At the HSE06 without spin-orbit coupling, averaged at 300 K, over all directions level, GaNaTe₂ in I4/mcm, tetragonal (carriers: holes) shows a HSE06 mean hole effective mass without spin-orbit coupling of 0.51 m0.